Simulation summary

initially bare Si(100), with buckled dimers (p(2×2)), after adding 10.2 Cl per nm², one impact of a neutral 25 eV H atom, incident along the normal, aimed at a point 0.1 Å from the highest Si atom, on a line that passes 1.85 Å from Cl 1.0 Å above the top and 0.10 Å from Si at the top, slab at 0 K, depths below the host's highest atom, negative above it / r²SCAN molecular dynamics (remark: the pseudopotentials make the closest collision's repulsion too low; one trajectory, not a mean) / slab kinetic energy at 5.5 fs: 2.72 eV / slab kinetic energy at 6.6 fs: 2.86 eV / slab kinetic energy at 7.5 fs: 2.76 eV / slab kinetic energy at 8.5 fs: 2.63 eV / slab kinetic energy at 9.5 fs: 2.45 eV / slab kinetic energy at 50.1 fs: 0.79 eV